Simulation summary

LiBS2 in I-42d; GGA-PBE; reciprocal of the direction-averaged inverse hole effective mass: 0.495 m₀